DFT results

DFT (r2SCAN) predicts that Ag3MnO3 (P4_2/mnm) has a theoretical gap between occupied and unoccupied bands at the sampled k-points (may overestimate the band gap, reported as 0 below 0.1 eV) of 0.00 eV.